DFT results

At the LDA level, Mo2N in I41/amd (-1% uniaxial strain along [001]) shows a length of lattice vector a of 4.202 Å, a c of 7.829 Å, a density ρ of 9.896 g/cm³, an average nearest-neighbor distance of 2.052 Å, a minimum distance from N to its nearest neighbors of 2.052 Å and a longest N–neighbour distance in the first coordination sphere of 2.103 Å. In experiments on unstrained Mo2N (tetragonal, I41/amd), a = 4.21, c = 8.06 Å. In experiments on unstrained Mo2N (β, tetragonal, I41/amd), the density is 9.3 g/cm³.